DFT results

rhombohedral CsHo$_2$Te$_3$ (R3m) by linear response in r2SCAN → electron-phonon coupling constant λ (r2SCAN) 0.34
rhombohedral LiSr$_2$La$_3$Al$_2$Ta$_2$O$_{15}$ (R$\bar{3}$c) by DFT-r2SCAN → net magnetic moment μ 0.00 Bohr magnetons per atom
orthorhombic Sc$_3$ON$_2$ (Immm) by DFT-r2SCAN → crystal density 4.42 g/cm³, decomposition energy (negative if stable) -4 meV/atom, cohesive energy (E$_{coh}$) 6.69 eV per atom, Fermi-level density of states 0.20 per eV per atom
monoclinic Mo$_7$N$_8$ (P2/m) by DFT-r2SCAN → largest local moment 0.89 μ_B, magnetisation μ$_{0M}$ 0.00 T, absolute DOS spin polarization at E$_F$ 0.00 %, energy advantage of parallel spin alignment over the best alternative arrangement -67 meV per magnetic atom
hexagonal Ag$_2$PbBi (P$\bar{6}$m2) by DFT-r2SCAN → net magnetic moment μ 0.00 Bohr magnetons per atom
orthorhombic Rb$_3$AgAu$_3$ (Imm2) by r2SCAN, from the optical spectrum → conduction-electron plasma energy 3.55 eV
hexagonal ZrBeB (P6$_3$/mmc), (10$\bar{1}$3) surface plane by DFT-r2SCAN → vacuum work function 3.67 eV
trigonal Gd$_2$CF$_2$ (P$\bar{3}$m1) by DFT-r2SCAN → mean atomic volume 15.4 Å^3/atom
tetragonal TaNb$_2$Ga$_2$ (P4/mbm) by r2SCAN+rVV10 → E$_f$ -0.46 eV per atom
monoclinic Pb$_2$NiTeO$_6$ (C2/m), (001) surface plane by DFT-r2SCAN → ionization energy 5.26 eV
calcite-type GaBO3 (R-3c), temperature: 300, mass of: Ga, mass: 15.0 by Boltzmann equation in the hybrid HSE06, with Ga's mass set to 15 → orientationally averaged κ$_{ph}$ at room temperature from the BTE with HSE06 force constants and an artificial mass for one element 31.47 W/m·K, κ$_L$ along the highest-κ$_L$ direction with one element's mass modified (BTE, HSE06, 300 K) 33.37 W/m·K, lowest directional κ$_L$ at room temperature from the HSE06 phonon Boltzmann transport equation with one element's mass modified 30.53 W/m·K, κ$_L$,max/κ$_L$,min at room temperature (HSE06 phonon BTE, mass of one element altered) 1.09, average κ$_L$ without isotope scattering at room temperature (HSE06 BTE, one element's mass modified) 32.01 W/m·K, phonon ⟨Γ/ω⟩ at room temperature (HSE06, BTE, modified mass for one element) 0.75 %
rhombohedral LiMoO$_2$ (R$\bar{3}$m), temperature: 300 by r2SCAN+U → r2SCAN+U BTE 4ph share of heat-carrying phonon scattering at room temperature 8.7 %, phonon mean free path at 50% cumulative lattice thermal conductivity at room temperature (BTE, r2SCAN+U) 7.3 nm
CuMg2ScTe4 (I-42m), element: Cu by r2SCAN+rVV10, harmonic → 1D u$_{rms}$(Cu) at 298 K (r2SCAN+rVV10) 0.159 Å
tetragonal MgHfPt$_2$Sb$_2$ (I$\bar{4}$2d) by DFT-r2SCAN → net magnetic moment μ 0.00 Bohr magnetons per atom
Na2PdH4 (P42/mnm) by DFT-r2SCAN → shear modulus G 11 GPa, elastic modulus 29 GPa
orthorhombic ScHf$_4$Ir$_3$Pt$_2$Sn$_2$Bi$_2$Te (Imm2) by DFT-r2SCAN → crystal density 12.87 g/cm³, decomposition energy (negative if stable) 38 meV/atom, cohesive energy (E$_{coh}$) 5.96 eV per atom
tetragonal SrBe$_{11}$As$_2$P$_6$ (I$\bar{4}$m2), temperature: 300 by Boltzmann equation in r2SCAN+rVV10 → κ$_l$,avg (300 K, phonon BTE, r2SCAN) 9.01 W/m·K, r2SCAN+vdW average phonon linewidth-to-frequency ratio at room temperature 1.2 %, coherence fraction κ$_C$/(κ$_P$ + κ$_C$) at room temperature from r2SCAN BTE calculations 6.66 %
PtSiS (Pbca) by Boltzmann equation in r2SCAN+rVV10 → coherence fraction κ$_C$/(κ$_P$ + κ$_C$) at room temperature from r2SCAN BTE calculations 0.32 %, max/min LTC anisotropy at room temperature (DFT-r2SCAN + BTE) 1.51, lattice thermal conductivity along the least conductive direction at room temperature (BTE, r2SCAN) 21.41 W/m·K, average phonon broadening relative to mode frequency at room temperature from the BTE with the r2SCAN functional 0.28 %, average κ$_{lat}$ (r2SCAN+vdW, 300 K) 28.1 W/m·K
WRe6Ir (P-6m2) by DFT-r2SCAN → net magnetic moment μ 0.00 Bohr magnetons per atom
Hf2Be2C3 (R-3m) by DFT-r2SCAN → bulk elastic modulus 231 GPa
CaCuGe3 (P2/m) by Meep, on r2SCAN → photomask dense-line image contrast 92.9 %, best focus (BF) difference between two pitches on the photomask 11.3 nm
rhombohedral HfTi$_4$InGaC$_3$ (R3m), (01$\bar{1}$2) surface plane by DFT-r2SCAN → E$_{surf}$ 1.99 J m-2
orthorhombic Ta$_5$Sn$_2$Ge (Cmcm) by r2SCAN+rVV10 → computed VBM–CBM gap 0.00 eV
tetragonal BaCu$_2$O$_2$ (I4$_1$/amd) by r2SCAN+U → net magnetic moment μ 0.00 Bohr magnetons per atom
tetragonal CeZr$_2$GeO$_8$ (I$\bar{4}$2m) by DFT-r2SCAN → mean atomic volume 11.8 Å^3/atom
monoclinic Ba$_4$Sr$_4$PbFe$_4$Hf$_2$O$_{16}$Br$_6$ (P2/m) by DFT-HSE06 (remark: without spin-orbit coupling) → hole Fermi surface complexity factor (HSE06) 2.2, HSE06 hole effective mass along the lightest direction 0.95 m0, smallest HSE06-calculated vertical energy distance from the hole band to the next band near the VB edge 0.09 eV, assured HSE06 complexity factor for holes 2.2, assured hole DOS mass m$_{dh}$ calculated with the HSE06 hybrid functional 2.48 m0
orthorhombic Cu$_2$HgSiTe$_4$ (Pmn2$_1$) by DFT-r2SCAN → crystal density 6.44 g/cm³, decomposition energy (negative if stable) 4 meV/atom, cohesive energy (E$_{coh}$) 2.89 eV per atom [experiment: Cu2HgSiTe4 (stannite, I-42m): density = 6.551 g/cm³ (300 K, X-ray)]
tetragonal Ra$_2$SiSb$_4$ (I$\bar{4}$2d) by DFT-HSE06 → computed VBM–CBM gap 0.69 eV
trigonal Mg$_2$ZnSb$_2$ (P3m1) by DFT-r2SCAN → mean atomic volume 24.7 Å^3/atom
wurtzite gallium nitride (P6$_3$mc), temperature: 300 by Boltzmann equation in r2SCAN → Tr(κ$_L$)/3 (r2SCAN, T = 300 K) 230.5 W/m·K, lattice thermal conductivity along the least conductive direction at room temperature (BTE, r2SCAN) 229.64 W/m·K, max/min LTC anisotropy at room temperature (DFT-r2SCAN + BTE) 1.01, average phonon broadening relative to mode frequency at room temperature from the BTE with the r2SCAN functional 0.20 %, coherence fraction κ$_C$/(κ$_P$ + κ$_C$) at room temperature from r2SCAN BTE calculations 0.00 % [experiment: thermal conductivity = 2 W/(cm K) (wurtzite)]
orthorhombic ZnPt$_2$O$_5$ (Pmn2$_1$) by DFT-HSE06 → computed VBM–CBM gap 1.91 eV
orthorhombic In$_2$GeS (Pna2$_1$) by DFT-HSE06 → E$_f$ -0.28 eV per atom